Computed values

Q: What does optB88-vdW//rev-vdW-DF2 give for the fragmentation of adsorbed Nb(CH3)3 into Nb(CH3)2 and CH3 adspecies on Si-terminated NbSi2(10-12) (remark: this method puts whole depositions too far uphill; the surface itself rearranges; a bond is so stretched that an adsorbate may be little more than its pieces)?
A: The reaction energy at infinite separation of the adsorbed species is -0.76 eV.

Q: What does rev-vdW-DF2 give for loss of one Br atom from adsorbed SiBr3Cl to the surface, forming SiBr2Cl* and Br*, on Si-terminated TiSi2 (C54) (111) (remark: not checked against measurements)?
A: The reaction energy at infinite separation of the adsorbed species is -1.02 eV.